## CuAgAl2O4 in No. 82
vdW-DF2 results
remark: doubtful: the cell and its end members may not have kept one structure
energy of mixing ΔE_mix (reference states: AgAlO2 and CuAlO2, both in space group I-42d): 22.22 meV per atom